Simulation summary

crystal; system; method; remark; result
Pca2_1 HfO2 (111) slab in vacuum (2 cation layers); P along c, 1 F⁻ adsorbed on the P+ surface and 1 F substituting for O on the P− surface per 45 Å²; r2SCAN+rVV10; not checked against measurements; "surface energy σ (mean of both faces, relative to the crystal and free HF and H2O at 0 K) 1.1 J m⁻²; energy measured from bulk monoclinic (P21/c) and reservoirs of free HF and H2O at 0 K 803.8 meV per cation; parent bulk phase energy with the monoclinic (P21/c) bulk set to zero 44.8 meV per cation; energy change relative to the clean slab per surface charge pair added, with HF uptake and H2O release (negative if favourable) -2.918 eV; vacuum level difference between the polar faces (positive minus negative) 0.63 eV; ionization potential change ΔI compared with the bare slab (bulk valence band top to vacuum level, both faces averaged) 0.30 eV"
a free-standing (010) film of 6 cation layers cut from monoclinic (P21/c) Hf0.5Zr0.5O2; Hf and Zr in alternate planes, with 4 H2O taken up on each face per 27 Å² cell; r2SCAN+rVV10; this method missed its lab check; "surface energy σ (mean of both faces, relative to the crystal and free H2O at 0 K) -1.1 J m⁻²; average adsorption energy E_ads per H2O molecule, referenced to the clean slab (negative if favourable) -1.148 eV"
free-standing (100) slab of monoclinic (P21/c) ZrO2 with 12 cation layers; uncovered surfaces; LDA on r2SCAN+rVV10 geometries; not checked against measurements; "surface energy σ (mean of both faces) 1.8 J m⁻²; energy with respect to the bulk monoclinic (P21/c) phase 261.6 meV per cation; absolute vacuum-level difference between the two surfaces 0.02 eV"